Computed values

- Ga3AlP4 (space group P-43m), interstitial Ar, an ordered alloy: DD-RSH-CAM (remark: the carriers may be the host's own; a lower state may be missing; this method missed its lab check) highest stable charge 2 e, lowest stable charge 0.00 e
- normal spinel Al2MgO4, Zr replacing Al (ZrAl): r2SCAN with HSE06 band edges (remark: this method missed its lab check) highest stable charge 1 e, lowest stable charge -1 e
- tetragonal AlInP2 (space group P-4m2, tetragonal), C replacing In (CIn): DD-RSH-CAM (remark: this method missed its lab check) highest stable charge 1 e, lowest stable charge -1 e
- tetragonal ZrSiO4 (space group I41/amd, tetragonal), Mo replacing Zr (MoZr): DD-RSH-CAM highest stable charge 2 e
- cubic Sc2O3, interstitial Ni (Ni_i): hybrid DFT (HSE06) (remark: a lower state may be missing; a further charge may be stable; a charge may not be stable; the carriers may be the host's own; this method missed its lab check) highest stable charge 4 e
- B-Nb2O5 (space group C2/c, monoclinic), Zr replacing Nb (ZrNb): DD-RSH-CAM (remark: this method missed its lab check) highest stable charge 1 e, lowest stable charge -1 e
- cubic BAs (space group F-43m), interstitial Mn: DD-RSH-CAM (remark: a lower state may be missing; this method missed its lab check) highest stable charge 2 e, lowest stable charge 0.00 e
- MgZn3Se4 (space group P-43m), interstitial Al, an ordered alloy: r2SCAN with HSE06 band edges (remark: a lower state may be missing) highest stable charge 3 e, lowest stable charge 0.00 e